Computed values

Calculations on hexagonal ReZrS$_{2}$Te$_{2}$ (space group #187) with PBE+D3(BJ) yield a density of states within about 0.2 eV of the Fermi level of 0.908 states/eV per atom. Calculations on tetragonal IrLaP (space group #109) with r²SCAN yield a density of states within about 0.2 eV of the Fermi level of 0.584 states/eV per atom.